DFT results

formula	system	functional	remark	result
unsupported (110) nanosheet comprising 6 cationic layers of t-ZrO2 (P42/nmc)	Miller indices referred to a 3.6 × 3.6 × 5.2 Å cell, 1 NH3 adsorbed per 26 Å² surface cell on each side	r²SCAN+rVV10	not checked against measurements; it may have no barrier to the lower form; sensitive to the arrangement of H; only metastable	mean length of the bonds from μ_2-OH to cations on the higher-vacuum-level face 2.14 Å; average net Bader charge of OH with 2 cation neighbors at the higher-vacuum-level surface -0.68 e
a free-standing (111) film of 5 cation layers cut from rhombohedral (R3) HfO2	indexed on a 5.1 × 5.1 × 5.1 Å cell, with 4 H2O taken up on each face per 44 Å² cell, faces named by its polarization as cut	r²SCAN+rVV10	not checked against measurements; the film left that phase as it relaxed, and what it became depends on the search	average cation–OH bond length for 2-fold coordinated OH on the positive polar surface 2.17 Å; avg. Bader partial charge of OH (bound to 2 cations, positive polar surface) -0.69 e; mean Bader charge of H2O bound to no cations (at the polarization's positive face) -0.01 e; mean bond distance of H2O with 1 neighboring cation at the surface with positive polarization charge 2.32 Å; mean net charge from Bader analysis of H2O with 1 cation neighbour on the polarisation's positive face 0.01 e
a free-standing (111) film of 2 cation layers cut from polar orthorhombic (Pca21) Hf0.5Zr0.5O2	polar axis c, Hf and Zr in alternate planes, with 1 × (OH⁻ added on the positive face and H⁺ added on the negative face) per 45 Å² cell	r²SCAN+rVV10	not checked against measurements	⟨d(M–OH)⟩ for μ_2-OH on the P− face 2.20 Å; mean net charge from Bader analysis of OH with 2 cation neighbours on the polarisation's negative face -0.71 e
freestanding (101)-oriented rutile TiO2 (P42/mnm) film 6 cation layers thick	double-sided adsorption, 3 H2O per side per (2×1) cell of 50 Å²	r²SCAN+rVV10	not checked against measurements; sensitive to the arrangement of H	mean length of the bonds from μ_2-OH to cations on the higher-vacuum-level face 2.01 Å; average net Bader charge of OH with 2 cation neighbors at the higher-vacuum-level surface -0.63 e; average bond distance d_avg on the higher-vacuum-level face for H2O coordinated by 1 cation 2.19 Å; average net Bader charge of H2O with 1 cation neighbor at the higher-vacuum-level surface 0.01 e
free-standing (01-11) film of 6 cation layers cut from hexagonal (P-3m1) La2O3	orientation referred to a 3.9 Å × 3.9 Å × 6.1 Å cell, 2×1 periodic cell, after adsorption of 5 H2O per 55 Å² on each face	r²SCAN+rVV10	not checked against measurements	average M–OH bond length for surface OH coordinated to 2 cations 2.55 Å; mean Bader charge of surface μ_2-OH -0.73 e; average M–OH bond length for surface OH coordinated to 3 cations 2.46 Å; mean Bader charge of surface μ_3-OH -0.73 e; average M–OH bond length for surface OH coordinated to 5 cations 2.74 Å; mean Bader charge of surface μ_5-OH -0.76 e